DFT results

## Cu5Ge [Cmmm], neutral Cu-on-Ge antisite, 36-atom cell
AM05 results
density of states within about 0.4 eV of the Fermi energy: 0.316 states/eV per atom

## CsK2Li3Se3O12 [Imm2, no. 44]
r²SCAN+D3(BJ)-ATM results
formation energy: -1.54 eV per atom

## niobium sulfide (Nb3S4) [P-3m1, no. 164], two-dimensional crystal, 1 layer
vdW-DF results
remark: doubtful: it includes the strain energy of another functional's geometry
formation energy: -1.12 eV per atom

## Pd6AgAlGa [Fmm2]
MACE-MPA-0 (machine-learned potential) results
G_Hill: 42.23 GPa
VRH Young's modulus: 115.0 GPa
highest Γ-point phonon frequency of the simulation cell: 232.9 cm⁻¹
ΔE_mix vs. Fmmm Pd6AgAl2 and Fmmm Pd6AgGa2: 1.027 meV atom⁻¹
Poisson's ratio (Hill): 0.362
longitudinal acoustic velocity (polycrystalline average): 4.390 km/s

## barium manganese ruthenium phosphide (BaMnRuP2) [I-4m2, no. 119], (100) slab, 3.9 Å film
PBEsol+DMFT results
highest long-lived on-site d-electron moment in the paramagnetic (PM) phase: 3.342 μ_B
maximum equal-time d-shell moment: 3.525 μ_B

## NbS3-I [P-1, no. 2], Nb-site Ag (site 2 of 2), 1 in 8
rVV10 results
density of states within about 0.4 eV of the Fermi energy: 0.284 states/eV per atom

## Zn3S2Te [R3m, no. 160], neutral Te-site vacancy, 24-atom cell
mBJ results
computed largest gap near EF: 1.502 eV
computed energy gap between occupied and unoccupied states: 1.502 eV

## B12SbP [R3m, no. 160]
MACE-MPA-0 (machine-learned potential) results
cell volume per atom: 9.8 Å3/atom